α-quartz silica in P3_221, No. 154, complex formed by interstitial Cu and a substitutional C impurity at the Si site, charge 0, spin 1/2, about C2 symmetry, nucleus: Cu with 2 O at 1.78 Å and 1 C at 1.91 Å, part of the defect and with the most spin by r2SCAN on HSE06 geometries (remark: transition-metal guests' couplings missed their lab check; much of the isotropic part may be the PAW potential's error; the orbital term is left out, and may be large) => isotropic ⁶³Cu hyperfine coupling a -216 MHz
rutile titanium dioxide in P4_2/mnm, No. 136, substitutional Cu impurity at the Ti site, charge +2, spin 5/2, about C1 symmetry, nucleus: Cu with 6 O at 1.95 to 1.97 Å, part of the defect and with the most spin by hybrid DFT (HSE06) (remark: transition-metal guests' couplings missed their lab check; a lower, rearranged state exists; much of the isotropic part may be the PAW potential's error; the orbital term is left out, and may be large) => isotropic ⁶³Cu hyperfine coupling a -143 MHz
m-zirconia, substitutional Cu impurity at the Zr site, charge +2, spin 3/2, about C1 symmetry, nucleus: Cu with 4 O at 1.80 to 1.84 Å, part of the defect, 1.84 Å from the atom with the most spin by hybrid DFT (HSE06) (remark: transition-metal guests' couplings missed their lab check; a lower, rearranged state exists; the ground state is unsure) => isotropic ⁶³Cu hyperfine coupling a -32.9 MHz, axial ⁶³Cu hyperfine coupling b (A∥ = a + 2b) 5.91 MHz
monoclinic hafnium oxide in P2_1/c, No. 14, interstitial Cu, charge +2, spin 1/2, about Ci symmetry, nucleus: Cu with 4 O at 1.90 to 1.91 Å and 2 Hf at 2.55 Å, part of the defect and with the most spin by hybrid DFT (HSE06) (remark: transition-metal guests' couplings missed their lab check; much of the isotropic part may be the PAW potential's error; the orbital term is left out, and may be large) => isotropic ⁶³Cu hyperfine coupling a -375 MHz
zinc-blende SiGe in F-43m, Cu on Si's site, an ordered alloy, charge 0, spin 1/2, about Cs symmetry, nucleus: Cu with 4 Ge at 2.33 to 2.39 Å, part of the defect, 2.39 Å from the atom with the most spin by DD-PBE0 on HSE06 geometries (remark: transition-metal guests' couplings missed their lab check; not the lowest state that a search found; not HSE06's ground state; probably depends on the cell's size; a mean over unlike nuclei or directions; sensitive to the k-mesh; much of the isotropic part may be the PAW potential's error; rough, as it's sensitive to the k-mesh; the orbital term is left out, and may be large) => isotropic ⁶³Cu hyperfine coupling a -32.9 MHz
wurtzite zinc oxide, complex formed by a substitutional N impurity at the O site and a substitutional Cu impurity at the Zn site, charge 0, spin 1, about C1 symmetry, nucleus: Cu with 1 N at 1.82 Å and 3 O at 1.98 to 2.02 Å, part of the defect and with the most spin by hybrid DFT (HSE06) (remark: transition-metal guests' couplings missed their lab check; much of the isotropic part may be the PAW potential's error; the orbital term is left out, and may be large) => isotropic ⁶³Cu hyperfine coupling a -100 MHz
4H-silicon carbide, substitutional Cu impurity at the Si site, 4H polytype, charge +1, spin 1, on the hexagonal site of Si, about C1 symmetry, nucleus: Cu with 4 C at 2.00 to 2.02 Å, part of the defect, 2.01 Å from the atom with the most spin by PBEsol on HSE06 geometries (remark: transition-metal guests' couplings missed their lab check; much of the isotropic part may be the PAW potential's error; the orbital term is left out, and may be large) => isotropic ⁶³Cu hyperfine coupling a -65.3 MHz
diamond (carbon), Cu on a lattice site, charge 0, spin 3/2, about Td symmetry, nucleus: Cu with 4 C at 1.79 Å, part of the defect and with the most spin by DD-PBE0 on HSE06 geometries (remark: transition-metal guests' couplings missed their lab check; much of the isotropic part may be the PAW potential's error; the orbital term is left out, and may be large) => isotropic ⁶³Cu hyperfine coupling a -144 MHz